{"compound": "KAuSe", "space_group": "Cmcm", "system": "(010) facet, 4.1 Å thin film", "method": "HSE06", "VBM depth below vacuum [eV]": 4.30}
{"compound": "ordered In0.4Al0.6Sb", "space_group": "I-4m2", "system": "(100) facet, 8.9 Å thin film", "method": "r2SCAN", "VBM depth below vacuum [eV]": 4.94}
{"compound": "CuBi3O6", "space_group": "P2/m", "system": "(110) facet, 9.5 Å thin film", "method": "PBEsol", "VBM depth below vacuum [eV]": 5.30}
{"compound": "Sn3S4Se2", "space_group": "C2/m", "system": "isolated sheet, 1 layer thick", "method": "rev-vdW-DF2", "VBM depth below vacuum [eV]": 6.36}
{"compound": "tetragonal perovskite CsSrCl3", "system": "(100) facet, 11.6 Å thin film", "method": "r²SCAN+D3(BJ)", "VBM depth below vacuum [eV]": 7.08}
{"compound": "HgPb2Br4", "space_group": "C2/m", "system": "(110) facet, 4.2 Å thin film", "method": "PBEsol", "VBM depth below vacuum [eV]": 6.25}
{"compound": "InSbSe3", "space_group": "P3m1", "system": "sheet, 3 layers", "method": "rVV10", "remark": "doubtful", "VBM depth below vacuum [eV]": 5.00}
{"compound": "BaAu2Si", "space_group": "I4_1/amd", "system": "(110) facet, 3.8 Å thin film", "method": "LDA", "VBM depth below vacuum [eV]": 3.70}
{"compound": "VPO5", "space_group": "P4/nmm", "system": "isolated sheet, 2 monolayers", "method": "HSE06+D3", "VBM depth below vacuum [eV]": 8.79}
{"compound": "PtGaS", "space_group": "P2_1", "system": "(100) facet, 11.0 Å thin film", "method": "OFR2", "VBM depth below vacuum [eV]": 5.07}
{"compound": "KGaSe2", "space_group": "C2/c", "system": "(001) surface, 5.4 Å film", "method": "r²SCAN+rVV10", "VBM depth below vacuum [eV]": 5.35}
{"compound": "ordered Ga0.5Al0.5N", "space_group": "Pna2_1", "system": "(010) facet, 15.7 Å thin film", "method": "LDA", "VBM depth below vacuum [eV]": 6.19}
{"compound": "Ca2PbBr6", "space_group": "C2/m", "system": "isolated sheet, 1 layer thick", "method": "HISS+SOC", "VBM depth below vacuum [eV]": 7.99}
{"compound": "ordered In0.6Ga0.4P0.6Sb0.4", "space_group": "Cm", "system": "(010) facet, 4.2 Å thin film", "method": "PBEsol", "VBM depth below vacuum [eV]": 5.16}
{"compound": "Ba2SrIn2As4", "space_group": "C2/m", "system": "(010) facet, 4.3 Å thin film", "method": "HSE06", "VBM depth below vacuum [eV]": 2.89}
{"compound": "InCl3", "system": "yttrium dopant on an indium site (YIn) in a sheet, sublattice concentration 1/8", "method": "r2SCAN", "VBM depth below vacuum [eV]": 8.59}